Computed values

WC predicts that a neutral Sb$_{Ga}$ center in tetragonal GaGe$_2$Sb (space group I-42d, tetragonal) (32-atom supercell, referenced to the pure elements) (remark: doubtful: it includes the strain energy of another functional's geometry) has a formation enthalpy of 1.55 eV.

r²SCAN gives a neutral V$_{Sn}$ center in cubic SrAu$_4$Sn (space group F-43m, cubic) (24-atom supercell, referenced to the pure elements) (remark: doubtful) a formation enthalpy of 0.19 eV.